Calculated properties

Within transition-state theory on r2SCAN+rVV10, benzaldehyde adsorbed on amorphous HfO2 with 6.7 OH per nm² (1.19 nm² cell, gas at 10 Pa) (remark: not checked against measurements; one patch of a glass that a learned potential made) is found to have a log10 θ<sub>eq</sub> of the intact molecule at 250 °C, neglecting reactions of -1.4.
MoF6 adsorbed on bare Pt(111) surface (1.07 nm² supercell, gas pressure 10 Pa) was studied in transition-state theory on rev-vdW-DF2//r2SCAN+rVV10 (remark: this method missed its lab check on desorption; a structure isn't fully relaxed; its electronic state is in doubt), where its log10 θ<sub>eq</sub> of the intact molecule at 250 °C, neglecting reactions equals -8.1.
Trimethylaluminium adsorbed on amorphous SiO<sub>2</sub> with 4.1 OH/nm² (1.45 nm² supercell, gas pressure 10 Pa) was studied in transition-state theory on rev-vdW-DF2//r2SCAN+rVV10 (remark: not checked against measurements; one patch of a glass that a learned potential made; the slab has a lower form), where its log10 θ<sub>eq</sub> of the intact molecule at 250 °C, neglecting reactions equals -5.5.
Within transition-state theory on HSE06-D3(BJ)//r2SCAN+rVV10, pyridine adsorbed on AlN(0001) with 3/4 ML NH<sub>2</sub> and 1/4 ML NH<sub>3</sub> on the top-layer Al atoms (1.00 nm² supercell, gas pressure 10 Pa) (remark: not checked against measurements; the polar slab has an unscreened field) is found to have a log10 θ<sub>eq</sub> of the intact molecule at 250 °C, neglecting reactions of -7.5.